Computed values

formula, system, theory, remark, result
amorphous In-Ga-Zn oxide (In:Ga:Zn = 3:1:1), "In atom (bonded to 5 O at 2.06 to 2.33 Å), defect-free, quenched sample 5", DFT-r2SCAN, "such values missed their lab check, which had only other elements; a learned potential made the glass", ¹¹⁵In NMR quadrupolar coupling parameter C_Q -197 MHz; asymmetry η_Q of the quadrupole coupling tensor 0.42
amorphous oxide of In and Zn in the atomic ratio 2:1, "In atom (with a share of the trapped electrons; neighbours O at 2.14, 2.15, 2.18 and 2.39 Å; nearest metal In at 2.98 Å; 2.41 Å from the defect) at interstitial H (charge -1; as a hydroxyl; nearest metals In at 2.4 Å, In at 2.5 Å, Zn at 2.6 Å, In at 2.7 Å and In at 2.8 Å)", HSE06 on r2SCAN geometries, "such values missed their lab check, which had only other elements; a learned potential made the glass; it may ionize in a larger cell; metals trap two of the electrons, and in HSE06 such forms are almost never as stable as charge +1; includes a lasting rearrangement of the glass; the sign means little, as η is near 1", ¹¹⁵In NMR quadrupolar coupling parameter C_Q -186 MHz; asymmetry η_Q of the quadrupole coupling tensor 1
amorphous In2O3 (a-In2O3), "In atom (bonded to 5 O; 2.90 Å from the defect) at interstitial H (charge -1; as H on metal; nearest metals In at 1.9 Å, In at 2.0 Å, In at 2.9 Å, In at 3.3 Å and In at 3.4 Å)", DFT-r2SCAN, "such values missed their lab check, which had only other elements; a learned potential made the glass; the structure isn't a minimum in HSE06; usually not the lowest form at this charge", ¹¹⁵In NMR quadrupolar coupling parameter C_Q 265 MHz; asymmetry η_Q of the quadrupole coupling tensor 0.32
amorphous In-Ga oxide (In:Ga = 2:1), "In atom (bonded to 5 O; 3.48 Å from the defect) at an O vacancy holding one H (charge -1; as H on metal; the missing O was bonded to 2 In and 1 Ga; nearest metals In at 1.6 Å, Ga at 1.8 Å, In at 2.2 Å, In at 3.5 Å and In at 3.5 Å)", HSE06 on r2SCAN geometries, "such values missed their lab check, which had only other elements; a learned potential made the glass; it may ionize in a larger cell; metals trap two of the electrons, and in HSE06 such forms are almost never as stable as charge +1", ¹¹⁵In NMR quadrupolar coupling parameter C_Q -248 MHz
non-crystalline In–Ga–Zn oxide with [In]:[Ga]:[Zn] = 1:1:2, "In atom (with a share of the trapped electrons; neighbours O at 2.10, 2.20 and 2.21 Å; nearest metal In at 2.86 Å; 1.7 Å from the defect) at an O vacancy with one H 3.1 Å away (charge -1; as H on metal; the missing O was bonded to 1 In, 1 Ga and 2 Zn; the metals nearest to the vacant site are In at 1.7 Å, In at 2.1 Å, Zn at 2.2 Å, Ga at 2.7 Å and Zn at 3.2 Å)", LAK on r2SCAN geometries, "such values missed their lab check, which had only other elements; a learned potential made the glass; metals trap two of the electrons, and in HSE06 such forms are almost never as stable as charge +1; includes a lasting rearrangement of the glass", ¹¹⁵In NMR quadrupolar coupling parameter C_Q -258 MHz; asymmetry η_Q of the quadrupole coupling tensor 0.46
amorphous oxide of In and Zn in the atomic ratio 5:1, "In atom (bonded to 5 O; 3.63 Å from the defect) at interstitial H (charge -1; as H on metal; nearest metals In at 1.8 Å, In at 1.9 Å, Zn at 2.2 Å, Zn at 3.5 Å and In at 3.5 Å)", HSE06 on r2SCAN geometries, "such values missed their lab check, which had only other elements; a learned potential made the glass; usually not the lowest form at this charge", ¹¹⁵In NMR quadrupolar coupling parameter C_Q 344 MHz
amorphous oxide of In and Ga in the atomic ratio 1:1, "In atom (bonded to 5 O; 3.54 Å from the defect) at interstitial H (charge +1; as a hydroxyl; nearest metals Ga at 2.4 Å, Ga at 2.5 Å, Ga at 2.5 Å, Ga at 2.6 Å and In at 3.2 Å)", LAK on r2SCAN geometries, "such values missed their lab check, which had only other elements; a learned potential made the glass", ¹¹⁵In NMR quadrupolar coupling parameter C_Q 230 MHz
non-crystalline In–Ga–Zn oxide with [In]:[Ga]:[Zn] = 5:1:6, "In atom (bonded to 4 O; to 6 O without the defect; 2.23 Å from the defect) at an O vacancy holding one H (charge -1; as H on metal; the missing O was bonded to 4 In; nearest metals In at 1.5 Å, In at 2.1 Å, In at 2.2 Å, In at 2.5 Å and Zn at 3.7 Å)", LAK on r2SCAN geometries, "such values missed their lab check, which had only other elements; a learned potential made the glass; it may ionize in a larger cell; metals trap two of the electrons, and in HSE06 such forms are almost never as stable as charge +1", ¹¹⁵In NMR quadrupolar coupling parameter C_Q -252 MHz
amorphous In-Zn oxide (In:Zn = 1:5), "In atom (bonded to 5 O; to 6 O without the defect; 2.50 Å from the defect) at an O vacancy (charge 0; the missing O was bonded to 1 In and 3 Zn; nearest metals Zn at 1.7 Å, Zn at 1.7 Å, Zn at 1.7 Å, In at 2.5 Å and In at 3.4 Å)", DFT-r2SCAN, "such values missed their lab check, which had only other elements; a learned potential made the glass", ¹¹⁵In NMR quadrupolar coupling parameter C_Q -194 MHz; asymmetry η_Q of the quadrupole coupling tensor 0.32
amorphous InGaZnO4 (cooled at 3 K/ps), "In atom (bonded to 4 O; to 5 O without the defect; 2.40 Å from the defect) at an O vacancy holding one H (charge +1; as H on metal; the missing O was bonded to 2 In and 2 Zn; nearest metals Zn at 1.9 Å, In at 2.0 Å, Zn at 2.3 Å, In at 2.4 Å and Ga at 3.4 Å)", DFT-r2SCAN, "such values missed their lab check, which had only other elements; a learned potential made the glass", ¹¹⁵In NMR quadrupolar coupling parameter C_Q 343 MHz; asymmetry η_Q of the quadrupole coupling tensor 0.76
non-crystalline In–Ga–Zn oxide with [In]:[Ga]:[Zn] = 10:1:1, "In atom (bonded to 6 O; 3.72 Å from the defect) at interstitial H (charge -1; as H on metal; nearest metals In at 1.7 Å, Zn at 2.2 Å, Ga at 3.0 Å, In at 3.1 Å and In at 3.5 Å)", LAK on r2SCAN geometries, "such values missed their lab check, which had only other elements; a learned potential made the glass; usually not the lowest form at this charge; includes a lasting rearrangement of the glass", ¹¹⁵In NMR quadrupolar coupling parameter C_Q 290 MHz
amorphous In-Ga-Zn oxide (In:Ga:Zn = 1:2:1), "In atom (bonded to 6 O; to 5 O without the defect; 3.18 Å from the defect) at interstitial H (charge -1; as a hydroxyl; nearest metals In at 2.7 Å, In at 2.9 Å, Ga at 3.1 Å, Ga at 3.2 Å and In at 3.2 Å)", LAK on r2SCAN geometries, "such values missed their lab check, which had only other elements; a learned potential made the glass; metals trap two of the electrons, and in HSE06 such forms are almost never as stable as charge +1; includes a lasting rearrangement of the glass", ¹¹⁵In NMR quadrupolar coupling parameter C_Q 200 MHz
amorphous oxide of In and Ga in the atomic ratio 1:2, "In atom (with a share of the trapped electrons; neighbours O at 2.11, 2.12, 2.24 and 2.24 Å; nearest metal Ga at 2.64 Å; 1.62 Å from the defect) at an O vacancy (charge 0; the missing O was bonded to 2 In and 1 Ga; nearest metals In at 1.6 Å, Ga at 1.8 Å, In at 2.7 Å, Ga at 3.0 Å and Ga at 3.3 Å)", HSE06 on r2SCAN geometries, "such values missed their lab check, which had only other elements; a learned potential made the glass", ¹¹⁵In NMR quadrupolar coupling parameter C_Q -234 MHz; asymmetry η_Q of the quadrupole coupling tensor 0.59
amorphous In-Ga oxide (In:Ga = 3:1), "In atom (neighbours O at 2.08, 2.14, 2.19, 2.22, 2.22 and 2.23 Å; nearest metal In at 3.15 Å; 2.58 Å from the defect) at interstitial H (charge +1; as a hydroxyl; nearest metals In at 2.6 Å, In at 2.6 Å, In at 2.6 Å, In at 2.8 Å and In at 3.2 Å)", HSE06 on r2SCAN geometries, "such values missed their lab check, which had only other elements; a learned potential made the glass; includes a lasting rearrangement of the glass", ¹¹⁵In NMR quadrupolar coupling parameter C_Q -125 MHz; asymmetry η_Q of the quadrupole coupling tensor 0.85
amorphous oxide of In and Ga in the atomic ratio 1:5, "In atom (bonded to 6 O; 3.48 Å from the defect) at an O vacancy holding two H (charge +2; as one H on metal and a hydroxyl; the missing O was bonded to 3 Ga; nearest metals Ga at 1.9 Å, Ga at 2.2 Å, Ga at 2.3 Å, In at 3.5 Å and Ga at 3.7 Å)", HSE06 on r2SCAN geometries, "such values missed their lab check, which had only other elements; a learned potential made the glass", ¹¹⁵In NMR quadrupolar coupling parameter C_Q 179 MHz
amorphous oxide of In and Zn in the atomic ratio 1:2, "In atom (bonded to 6 O at 2.07 to 2.33 Å), defect-free, quenched sample 3", HSE06 on r2SCAN geometries, "such values missed their lab check, which had only other elements; a learned potential made the glass", ¹¹⁵In NMR quadrupolar coupling parameter C_Q 228 MHz